Task: estimate the MACE-MPA-0 (machine-learned potential) result for ordered CuS₀.₅Se₀.₅ in P3m1, trigonal.
Answer: volume 18.8 Å³/atom